Calculated properties

When a (010)-oriented NiCoFe surface in Imm2, #44 (8.8 Å thick) is calculated with MACE-MPA-0 (machine-learned potential), the specific surface energy is 2.48 J/m².
We ran PBEsol on a (101̄1)-oriented Cu₂La surface in P6/mmm, #191 (10.5 Å thick) and found that its specific surface energy is 0.99 J/m².
We ran r2SCAN+rVV10 on the (010) surface of Ni5CuAl6 in Cmmm (18.3 Å film) (remark: doubtful: it includes the strain energy of another functional's geometry) and found that its specific surface energy is 2.02 J/m².
When a (001)-oriented epsilon-FeSi-type nickel monosilicide surface (8.9 Å thick) is calculated with PET-OMat-S (machine-learned potential), the specific surface energy is 0.84 J/m².
When a (001)-oriented monoclinic zinc tungstate surface (5.0 Å thick) is calculated with PBEsol (remark: doubtful: it includes the strain energy of another functional's geometry), the specific surface energy is 0.80 J/m².
We ran PBEsol+D3(BJ) on a (010)-oriented CuAgS₂ surface in P2₁/c, #14 (9.3 Å thick) (remark: doubtful: it includes the strain energy of another functional's geometry) and found that its specific surface energy is 1.27 J/m².
When a (001)-oriented rock-salt scandium nitride surface in Fm3̄m, #225 (6.7 Å thick) is calculated with r2SCAN, the specific surface energy is 1.38 J/m².
We ran PET-OMat-S (machine-learned potential) on a (110)-oriented aluminum antimonide surface in F4̄3m, #216 (8.7 Å thick) and found that its specific surface energy is 0.54 J/m².
When a (100)-oriented Ta₂AsP surface in Imm2, #44 (10.1 Å thick) is calculated with LDA (remark: doubtful: it includes the strain energy of another functional's geometry), the specific surface energy is 2.84 J/m².
When a (112̄0)-oriented MoTaN₂ surface in P6₃/mmc, #194 (5.8 Å thick) is calculated with PBE, the specific surface energy is 2.40 J/m².
We ran PBE on a (101̄0)-oriented ZrTa₂N₃ surface in P6̄2m, #189 (4.6 Å thick) and found that its specific surface energy is 2.94 J/m².
We ran WC on a (010)-oriented Zn₃CaO₄ surface in Amm2, #38 (11.8 Å thick) (remark: doubtful: the cells may differ in a second way, such as a distortion that only some of them made, so their differences needn't come from the stated change) and found that its specific surface energy is 0.89 J/m².
When a (010)-oriented NiPtGe₂ surface in Pmc2₁, #26 (18.2 Å thick) is calculated with PET-OMat-S (machine-learned potential), the specific surface energy is 1.45 J/m².
When the (010) surface of HfZr2N3 in Immm (4.5 Å film) is calculated with PBEsol, the specific surface energy is 1.68 J/m².
We ran PET-OMat-S (machine-learned potential) on a (010)-oriented NiMnP surface in Pnma, #62 (5.2 Å thick) and found that its specific surface energy is 1.69 J/m².
When a (010)-oriented Al₂CuCo surface in Pmc2₁, #26 (10.2 Å thick) is calculated with vdW-DF-C09 (remark: doubtful: it includes the strain energy of another functional's geometry), the specific surface energy is 2.18 J/m².
When a (010)-oriented NbTiZrN₃ surface in Imm2, #44 (4.4 Å thick) is calculated with rev-vdW-DF2 (remark: doubtful: it includes the strain energy of another functional's geometry), the specific surface energy is 1.57 J/m².
When the (0001) surface of Sn3Bi2 in P-3m1 (21.0 Å film) is calculated with PW91 (remark: doubtful: it includes the strain energy of another functional's geometry), the specific surface energy is 0.23 J/m².
When the (100) surface of HfTiSi2 in Pmn21 (5.5 Å film) is calculated with PBEsol, the specific surface energy is 2.13 J/m².
Experiment gives In (I4/mmm) a mean surface energy of 0.63 J/m² (generally measured just below the melting point). We ran SevenNet-0 (machine-learned potential) on a (001)-oriented indium surface in Im3̄m, #229 (9.5 Å thick) and found that its specific surface energy is 0.29 J/m².
We ran PBE on the (11-20) surface of CdZnTe2 in R3m (4.4 Å film) (remark: doubtful: it includes the strain energy of another functional's geometry) and found that its specific surface energy is 0.21 J/m².
We ran PBEsol+D3 on a (101̄0)-oriented wurtzite aluminum phosphide surface (16.7 Å thick) (remark: doubtful: it includes the strain energy of another functional's geometry) and found that its specific surface energy is 1.04 J/m².
In experiments on ZrO2 (monoclinic, P21/c), the mean surface energy is 3.4 J/m² (surface enthalpy, anhydrous surface, averaged over facets, calorimetry on nanoparticles). When a (001)-oriented anatase-type zirconia surface in I4₁/amd, #141 (5.4 Å thick) is calculated with LDA (remark: doubtful: it includes the strain energy of another functional's geometry), the specific surface energy is 1.45 J/m².
We ran r2SCAN on a (110)-oriented Al₂Ru surface in I4/mmm, #139 (17.8 Å thick) and found that its specific surface energy is 1.93 J/m².